{"formula": "VMgO₃(110)", "sg": "Cmcm", "case": "9.3 Å thick film", "xc": "HSE06", "ionization potential [eV]": 5.8}
{"formula": "BaCaBiBr", "sg": "R-3m", "case": "neutral Br-on-Bi antisite, 32-atom cell, from the pure elements", "xc": "r2SCAN", "formation energy E_f [eV]": 0.9}
{"formula": "ZnPtRhHf", "sg": "I4̄m2", "case": "Ga on the Pt site (GaPt), 1 of 8 replaced", "xc": "r2SCAN+rVV10", "DOS near EF (about ±0.4 eV) [states/eV per atom]": 0.345}
{"formula": "ScMnSi", "sg": "P4/nmm", "case": "(100) surface, 9.4 Å film", "xc": "PBEsol", "work function φ [eV]": 4.0}
{"formula": "delta-SnAu", "case": "Cr on the Au site (CrAu), 1 of 16 replaced", "xc": "PBEsol+DMFT", "largest long-lived d-shell local moment in the paramagnetic state [Bohr magnetons]": 3.932, "maximum instantaneous local moment of a d shell [Bohr magnetons]": 4.073}
{"formula": "Ni₂ZnSe₄", "sg": "I4₁/amd", "xc": "LDA", "DOS near EF (about ±0.4 eV) [states/eV per atom]": 0.623}
{"formula": "Y2Au2SiGe", "sg": "Cm", "xc": "r2SCAN", "ΔHf [eV atom⁻¹]": -0.9}
{"formula": "Ga₂IrSc", "sg": "Cmcm", "xc": "PBEsol", "calculated electronic band gap [eV]": 0.0}
{"formula": "Al₂CoFe₄", "sg": "R3̄m", "xc": "PBEsol", "DOS near EF (about ±0.4 eV) [states/eV per atom]": 0.957, "spin polarization around the Fermi energy [%]": 16.67, "maximum atom-resolved spin moment [Bohr magnetons]": 2.086}
{"formula": "Ti4GeN3", "sg": "P63/mmc", "case": "Sn substituting for Ge, 16.7% Sn", "xc": "HSE06", "DOS near EF (about ±0.4 eV) [states/eV per atom]": 0.362}
{"formula": "Pb₂CdBa₃Sr₂Te₈", "sg": "C2/m", "xc": "HSE06", "remark": "doubtful: it includes the strain energy of another functional's geometry", "mixing enthalpy with respect to P2/m SrBa₂PbTe₄ and P2/m SrCd₂PbTe₄ [meV per atom]": 38.24}
{"formula": "VNbSe₄", "sg": "C2/m", "xc": "LDA", "calculated electronic band gap [eV]": 0.0}